{"compound": "GaNi9Sr2", "space_group": "Cmmm", "system": "point defect Al_{Ga}, 1 out of 4", "method": "PBEsol", "substitution energy [eV]": 0.0}